When the bond-breaking step RuOF* → RuO* + F* on zinc-precovered ruthenium (0001), 13.8 Zn nm⁻² (1.02 nm² of surface per periodic cell) is calculated with harmonic transition-state theory on RPBE//rev-vdW-DF2 (remark: the surface itself rearranges), the lg(k_rev/s⁻¹) at 300 °C, site-normalised, unit coverages is 6.8. We ran PBE0-D3(BJ) on r2SCAN+rVV10 geometries on one Ne atom in amorphous SiBCN with 8% H (modelled as Si28B24N54C8H10) (at one cell's lowest site, centred 2.47 Å from the nearest atom of the undisturbed glass, closest contact Ne to H 2.49 Å) (remark: not checked against measurements; the glass is a bond-switching model) and found that its binding energy of the dissolved species in the host (free gas as zero, negative if bound) is -0.09 eV. When a C dangling bond (backed by three Si, a C adatom on the hollow site) near the interface of SiO2 on the polar faces of 4H-SiC (model 3) (0.4 Å into a-SiO2 from interface 1, SiO2/4H-SiC(0001) (Si face)) is calculated with TASK (remark: one site in one model; the same calculation in HSE06 missed its lab check), the effective correlation energy U_eff at charge state 0 is 1.92 eV. When an isolated system of one neutral sodium atom and one neutral lanthanum atom (lowest electronic state identified) is calculated with scalar-relativistic r2SCAN, the ε_HOMO(R = 1.8 Å) is -3.28 eV, the ε_HOMO(R = 2 Å) is -3.23 eV, the ε_HOMO(R = 2.2 Å) is -3.19 eV, the ε_HOMO(R = 2.4 Å) is -3.13 eV, the ε_HOMO(R = 2.6 Å) is -3.08 eV and the ε_HOMO(R = 2.8 Å) is -3.04 eV. When a Ta atom occupying a Zn lattice site (TaZn) in sphalerite ZnTe (using elemental reference phases for the atomic chemical potentials) is calculated with r2SCAN+rVV10 with HSE06 band edges (remark: not checked against measurements), the defect formation energy at mid-gap is 2.98 eV and the most stable charge state with the Fermi level at midgap is 1 e. We ran B3LYP-D4/C-PCM with no outer waters on the uncharged aqueous species [Sn(C6H4O2)(OH)2(H2O)2] (octahedral, singlet, ligand bound by 2 phenolic O; ligand, in any protonation state: catecholate) and found that its largest harmonic vibrational wave number ν̃ is 3793 cm^-1. When the reaction H* + H* → H2(g) (recombinative desorption; both atoms leave one Ge atom) with both atoms from the first of two neighbouring top atoms that aren't dimerised (GeH-H and GeH-H) on H-covered Si(001)-2×1, with its top two layers of Ge (cell cross-section 2.36 nm² parallel to the surface) is calculated with transition-state theory on rev-vdW-DF2//r2SCAN+rVV10 (remark: r2SCAN+rVV10 missed its lab check on barriers), the log10(k/s⁻¹) at 400 °C is 2.9, the log10(k/s⁻¹) at 600 °C is 5.4, the log10(k/s⁻¹) at 800 °C is 7.0 and the log10(k/s⁻¹) at 1000 °C is 8.1. When the reaction SiHCl3(g) → SiHCl2* + Cl* (dissociative adsorption) at the two atoms of one dimer (bare Si and bare Si) on H-terminated Si0.75Ge0.25(001)-(2×1) apart from the reaction site, pseudomorphically strained to Si (−1.0%) (cell cross-section 2.36 nm² parallel to the surface) is calculated with transition-state theory on ωB97M-V//r2SCAN+rVV10 (remark: r2SCAN+rVV10 missed its lab check on barriers; one random arrangement of the alloy), the log10(rate/s⁻¹) per free site from the gas at 1 Torr, 400 °C is 2.4, the log10(rate/s⁻¹) per free site from the gas at 1 Torr, 600 °C is 2.2, the log10(rate/s⁻¹) per free site from the gas at 1 Torr, 800 °C is 2.1, the log10(rate/s⁻¹) per free site from the gas at 1 Torr, 1000 °C is 2.0, the log₁₀ of the first-order rate constant for reaction from the adsorbed state, in s⁻¹, at 400 °C is 10.2 and the log₁₀ of the first-order rate constant for reaction from the adsorbed state, in s⁻¹, at 600 °C is 10.6.